[B2GP-PLYP-D3(BJ)//ωB97X-D3(BJ)] dissociative electron ionisation of an isolated WCl2(OH) molecule into WCl2⁺, neutral OH and 2 outgoing electrons (remark: not checked against measurements): thermochemical threshold Eth(0 K) = 12.82 eV
[PBE0-D3(BJ)//ωB97X-D3(BJ)] gas-phase dissociation SiEt2 → SiEt + C2H5 (remark: not checked against measurements): dissociation energy at 0 K = 2.85 eV
[HSE06 on r²SCAN geometries] silicon (Si) (space group Fd-3m), chromium interstitial at the 90° Shockley partial, Burgers vector 1/6⟨112⟩, line along ⟨110⟩, glide plane (111), core structure: glide set, with the single-period reconstruction, one defect per 15.4 Å of line (remark: not checked against measurements): thermodynamically stable defect charge state at the core, midgap Fermi level = 1 e, equilibrium charge state q in the bulk for EF = E_VBM + Eg/2 = 1 e, Fermi level above the bulk VBM at which the defect at the core changes between charge states +1 and 0 = 0.84 eV
[DFT (r2SCAN)] missing oxygen atom near the interface of o-Hf0.5Zr0.5O2(100) on a-Al2O3, 0.0 Å into the amorphous Al2O3 from interface 1, total charge 0, reaction: among the atoms of the O vacancy + H2, a step that breaks Al-H and Al-H and forms Zr-H and Hf-H (remark: one path at one site in one model; not checked against measurements): EIS − E(site⁰) − E(H2, gas) = -1.26 eV
[r²SCAN+rVV10] polar orthorhombic (Pca21) ZrO2 with Ba on 3.12% of the cation sites and compensating vacancies on 1.56% of the O sites, (001) thin film, in-plane biaxial strain -3%, one Zr31BaO63 quasirandom supercell, homogeneous ferroelectric switching along the polar/spacer layer-exchange path: average relative displacement of anions and cations on polarization reversal = 0.593 Å, path-averaged Z* per anion = -2.07 e
[r²SCAN+rVV10] amorphous Al2O3 film surface with an areal OH density of 7.2/nm², reaction O-H* + SiMe3(OMe) → O-SiMe3* + MeOH (SiMe3(OMe) = methoxytrimethylsilane), 1.11 nm² periodic slab model (remark: this method missed its lab check on barriers; crowded by its periodic images; one patch of a glass that a learned potential made; the slab has a lower form): ΔE‡ (from the adsorbed state) = 1.34 eV, TS energy relative to separated reactants = 0.15 eV
[HSE06 on r²SCAN geometries] amorphous In-Ga-Zn-O (In:Ga:Zn = 1:1:2), O atom (bonded to 2 In and 1 Ga; 2.84 Å from the defect) at an O vacancy holding one H (charge +1; as H on metal; the missing O was bonded to 3 In and 1 Zn; nearest metals Zn at 1.9 Å, In at 2.2 Å, In at 2.3 Å, In at 2.7 Å and Zn at 3.6 Å) (remark: such values missed their lab check; a learned potential made the glass; includes a lasting rearrangement of the glass): ¹⁷O quadrupolar coupling constant C_Q = 5.58 MHz
[ωB97M-V//PBE0-D3(BJ)] gas-phase reaction Cu(iPr-fmd) → Cu + iPr-fmd, iPr-fmd: N,N'-diisopropylformamidinato (remark: not checked against measurements): BDE at 298 K = 268.8 kJ/mol, Gibbs energy change on reaction at 298 K and 1 bar = 226 kJ/mol, Gibbs energy change on reaction at 500 K and 1 bar = 196 kJ/mol, Gibbs energy change on reaction at 700 K and 1 bar = 166 kJ/mol
[DFT-PBEsol] SrTiO3 (perovskite, 8 f.u. cell, 4 Ba in place of Sr), monoclinic Cc, single special quasirandom structure at zero stress, pseudocubic axes a ≤ b ≤ c (remark: not checked against measurements): lattice parameter a = 3.937 Å, lattice constant b = 3.937 Å, cell parameter along the c axis = 3.948 Å, volume per formula unit = 61.21 Å³, mean interoctahedral B–X–B bond angle = 173.8 degrees, maximum lattice angle deviation from 90° = 0.1 degrees
[PBEsol ΔSCF on r²SCAN+rVV10 geometries] monoclinic HfO2(-111) hydroxylated to 2.3 bridged and 2.3 terminal OH groups/nm², C atom (bonded to H, 2 C and Ru, and to Hf of the surface) of intact adsorbed RuCp2, θ = 0.76 nm⁻² (remark: its lab check passed, but had no case like this): C 1s binding energy (referenced to the vacuum level of the adsorbate-free surface, calibrated to one measured line) = 289.77 eV
[r²SCAN+rVV10] a Ga dangling bond (backed by two As and one O) near the interface of Al2O3 on Ga-terminated GaAs(001), 0.8 Å into the GaAs from interface 1, the upper cation-terminated (001) face of GaAs against Al2O3, total charge 0, reaction: Ga• + H2O → Ga-OH + H (remark: one path at one site in one model; the released atom ends up bonded, not free; an end point may not be fully relaxed; not checked against measurements): transition-state energy relative to the isolated neutral dangling bond and gas-phase H2O = 0.02 eV
[CCSD(T) with measured sublimation enthalpies] the reaction MoCl5(g) + 5/3 NH3(g) → Mo(s) + 5/6 N2(g) + 5 HCl(g): reaction enthalpy at 298 K = -0.19 eV
[r²SCAN+rVV10] trisilylamine adsorbed on TiN(111), with a full layer of O in the places of the next N, undissociated, 1.08 molecules/nm² (remark: not checked against measurements; an idealized termination): adsorption energy, defined as E(adsorbate/surface) − E(surface) − E(free adsorbate) = -0.53 eV
[CCSD(T)//ωB97X-D3(BJ)] gas-phase dissociative ionization e⁻ + MoMeF2 → MoMeF + F⁺ + 2 e⁻ (remark: not checked against measurements): thermochemical threshold Eth(0 K) = 22.77 eV
[RPBE//r²SCAN+rVV10] unpassivated clean GaN(10-10) surface, reaction GeH4(g) → GeH3* + H* (dissociative adsorption; GeH3 goes to the N atom and H to the Ga atom) at two bonded surface atoms (bare Ga and bare N), 1.32 nm² simulation cell (remark: r2SCAN+rVV10 missed its lab check on barriers): transition-state energy relative to the adsorbed state = 0.49 eV, transition state energy with respect to the isolated reactants = 0.57 eV, barrier for the reverse reaction = 1.72 eV, energetic span δE, max(Ej − Ei) with state j after state i = 0.57 eV
[DFT (r2SCAN)] amorphous In-Ga-Zn-O (In:Ga:Zn = 3:1:1), Zn atom (bonded to 4 O; 3.74 Å from the defect) at an O vacancy (charge 0; the missing O was bonded to 2 In and 1 Zn; nearest metals In at 1.3 Å, In at 2.2 Å, Zn at 2.8 Å, Ga at 3.2 Å and In at 3.5 Å) (remark: not checked against measurements; a learned potential made the glass; includes a lasting rearrangement of the glass; with the core hole its sign may differ): initial-state Zn 1s core-level binding energy shift relative to the Zn average in the defect-free film = 0.04 eV, Zn 1s binding energy shift without final-state effects, relative to the same atom in the absence of the defect = 0.13 eV
[ωB97M-V//ωB97X-D3(BJ)] gas-phase dissociative ionization e⁻ + ZnCl(NMe2) → Zn(NMe2) + Cl⁺ + 2 e⁻ (remark: not checked against measurements): thermochemical threshold Eth(0 K) = 17.60 eV
[DFT (r2SCAN)] ruthenium aluminide (RuAl) (space group Pm-3m), freestanding [110]-oriented nanowire, 0.8 nm in diameter,, wire stoichiometry Al8Ru8, 16 atoms in the 1D unit cell, temperature 300 K, axial current flow (remark: not checked against measurements; magnetic here, unlike the bulk, perhaps spuriously): ballistic conductance at E − EF = -0.2 eV = 5.05 G₀, ballistic conductance at E − EF = -0.1 eV = 5.45 G₀, ballistic conductance at E − EF = +0.1 eV = 4.97 G₀, ballistic conductance at E − EF = +0.2 eV = 6.24 G₀
[r²SCAN+rVV10 with HSE06 band edges] α-tin monoxide (space group P4/nmm), Cd(Sn) center, dopant-favourable growth limit, (Δμ_Cd, Δμ_Sn) = (0, 0) eV with respect to the elements (remark: an unsure finite-size correction; not checked against measurements): formation energy in the -1 charge state with the Fermi level at the valence band maximum = 0.99 eV, formation energy in the -2 charge state with the Fermi level at the valence band maximum = 1.72 eV
[HSE06+D3(BJ)//r²SCAN+rVV10] 2-atom platinum nucleus on the surface of monolayer WSe2, unreacted with the surface (remark: the same calculation in r2SCAN+rVV10 missed its lab check; the flat form isn't level): energy of the heaped or upright form less the flat-lying form = 0.61 eV
[transition-state theory on PBE0-D3(BJ)] gas-phase reaction Sn(NEtMe)4 + H2S → Sn(NEtMe)3(SH) + HNEtMe (remark: not checked against measurements; the reactants first form a complex; the barrier from the reactants' complex may be much higher): common logarithm of the pseudo-unimolecular rate constant in s⁻¹ at 200 °C with the co-reactant at 100 Pa = 3.8, common logarithm of the pseudo-unimolecular rate constant in s⁻¹ at 300 °C with the co-reactant at 100 Pa = 3.4, common logarithm of the pseudo-unimolecular rate constant in s⁻¹ at 400 °C with the co-reactant at 100 Pa = 3.2
[ωB97M-V//ωB97X-D3(BJ)] gas-phase oxidative addition Rh(hfac)(CO)2 + SiH4 → RhH(SiH3)(hfac)(CO)2, hfac: hexafluoroacetylacetonate (remark: this method missed its lab check on activation energies): ΔH‡(298 K) relative to separated reactants on the singlet surface = 48.4 kJ/mol
[LAK on r²SCAN geometries] amorphous InGaZnO4 of low density (4.75 g/cm³), O atom (bonded to 2 In, 1 Ga and 1 Zn at 1.89 to 2.30 Å), defect-free, quenched sample 8 (remark: such values missed their lab check; a learned potential made the glass): ¹⁷O quadrupolar coupling constant C_Q = -1.69 MHz
[vdW-DF2] InMe3 adsorbed on W(110), with half a layer of O in threefold hollows (2×1), coverage 0.88 per nm², reacted: split into InCH3 (on W) and 2 × CH3 (on W), 2 In-C bonds opened (remark: not checked against measurements; other products may be lower): ΔE_ads, reactive, from the gas phase (exothermic < 0) = -1.07 eV